{"compound": "Sr5Cu12HgSi6Se24", "space_group": "C2", "method": "r2SCAN", "shear modulus [GPa]": 17, "Young's modulus [GPa]": 44}
{"compound": "monoclinic Zr₄C₂O", "space_group": "No. 12", "method": "r2SCAN", "shear modulus [GPa]": 108, "Young's modulus [GPa]": 268}
{"compound": "monoclinic LiRuO₂", "space_group": "No. 12", "method": "r2SCAN", "shear modulus [GPa]": 56, "Young's modulus [GPa]": 146}
{"compound": "monoclinic MnCoNi₃Pt₄", "space_group": "No. 8", "method": "r2SCAN", "shear modulus [GPa]": 80, "Young's modulus [GPa]": 212}
{"compound": "Rh8CdZn7Sb8", "space_group": "R-3m", "method": "r²SCAN+rVV10", "shear modulus [GPa]": 47, "Young's modulus [GPa]": 122}
{"compound": "orthorhombic KBa₇Hf₈N₁₆", "space_group": "No. 38", "method": "r2SCAN", "shear modulus [GPa]": 41, "Young's modulus [GPa]": 110}
{"compound": "MgWO4", "space_group": "Pbcn", "method": "r2SCAN", "shear modulus [GPa]": 64, "Young's modulus [GPa]": 163}
{"compound": "orthorhombic YNiIn₂", "space_group": "No. 63", "method": "r2SCAN", "shear modulus [GPa]": 45, "Young's modulus [GPa]": 114}
{"compound": "rhombohedral Hf₁₅MoC₁₆", "space_group": "No. 166", "method": "r2SCAN", "shear modulus [GPa]": 197, "Young's modulus [GPa]": 469}
{"compound": "monoclinic AgCuGaBS₄", "space_group": "No. 7", "method": "r²SCAN+rVV10", "shear modulus [GPa]": 38, "Young's modulus [GPa]": 100}
{"compound": "orthorhombic LaRhPdP", "space_group": "No. 63", "method": "PBEsol", "shear modulus [GPa]": 53, "Young's modulus [GPa]": 141}
{"compound": "ScZrHgB3", "space_group": "P-3m1", "method": "r2SCAN", "shear modulus [GPa]": 65, "Young's modulus [GPa]": 169}
{"compound": "orthorhombic Li₂ZrO₃ (lithium zirconate)", "space_group": "No. 63", "method": "r2SCAN", "shear modulus [GPa]": 90, "Young's modulus [GPa]": 215}
{"compound": "rhombohedral Pd₂Te₃", "space_group": "No. 167", "method": "r2SCAN", "shear modulus [GPa]": 18, "Young's modulus [GPa]": 51}
{"compound": "orthorhombic Sc₃InO₂", "space_group": "No. 59", "method": "r2SCAN", "shear modulus [GPa]": 31, "Young's modulus [GPa]": 82}
{"compound": "monoclinic La₄CuAu₂As₈", "space_group": "No. 5", "method": "r2SCAN", "shear modulus [GPa]": 33, "Young's modulus [GPa]": 86}
{"compound": "triclinic Zn₉In(CN₂)₁₀", "space_group": "No. 1", "method": "r2SCAN", "shear modulus [GPa]": 23, "Young's modulus [GPa]": 62}
{"compound": "Y2Co3Ru3B4", "space_group": "P6/mmm", "method": "r2SCAN", "shear modulus [GPa]": 123, "Young's modulus [GPa]": 311}
{"compound": "orthorhombic CaLa₂Cu₂Be₄", "space_group": "No. 65", "method": "r2SCAN", "shear modulus [GPa]": 19, "Young's modulus [GPa]": 52}
{"compound": "tetragonal AuGaTe₂", "space_group": "No. 115", "method": "r²SCAN+rVV10", "shear modulus [GPa]": 17, "Young's modulus [GPa]": 46}
{"compound": "trigonal Pb₇LaGdTh₇Cl₄₈", "space_group": "No. 143", "method": "r²SCAN+rVV10", "shear modulus [GPa]": 8, "Young's modulus [GPa]": 21}
{"compound": "rhombohedral Li₃Ta₈Ir₈Ga₃Sn₅", "space_group": "No. 160", "method": "r2SCAN", "shear modulus [GPa]": 87, "Young's modulus [GPa]": 227}
{"compound": "orthorhombic LiGaSe₂ (lithium gallium selenide)", "space_group": "No. 26", "method": "r²SCAN+rVV10", "shear modulus [GPa]": 18, "Young's modulus [GPa]": 47}
{"compound": "Li2GdSiN3", "space_group": "C2/m", "method": "r²SCAN+rVV10", "shear modulus [GPa]": 56, "Young's modulus [GPa]": 136}
{"compound": "AlTi3O8", "space_group": "P2/m", "method": "r²SCAN+U", "shear modulus [GPa]": 116, "Young's modulus [GPa]": 297}
{"compound": "monoclinic Mo₃ReSi₈", "space_group": "No. 12", "method": "r2SCAN", "shear modulus [GPa]": 182, "Young's modulus [GPa]": 430}
{"compound": "orthorhombic PrScS₃", "space_group": "No. 62", "method": "r²SCAN+rVV10", "shear modulus [GPa]": 40, "Young's modulus [GPa]": 104}
{"compound": "orthorhombic CuPt₃O₄", "space_group": "No. 47", "method": "r2SCAN", "shear modulus [GPa]": 37, "Young's modulus [GPa]": 104}
{"compound": "gamma-TiCu", "space_group": "P4/nmm", "experimental value": "TiCu (amorphous): Young's modulus 98.1 GPa", "method": "r2SCAN", "shear modulus [GPa]": 67, "Young's modulus [GPa]": 174}
{"compound": "orthorhombic K₃TlSnO₂F₄", "space_group": "No. 41", "method": "r²SCAN+rVV10", "shear modulus [GPa]": 17, "Young's modulus [GPa]": 46}
{"compound": "triclinic TeSe₃O", "space_group": "No. 1", "method": "r²SCAN+rVV10", "shear modulus [GPa]": 11, "Young's modulus [GPa]": 26}
{"compound": "trigonal CsLa₃Pd₂Te₃", "space_group": "No. 164", "method": "r²SCAN+rVV10", "shear modulus [GPa]": 15, "Young's modulus [GPa]": 40}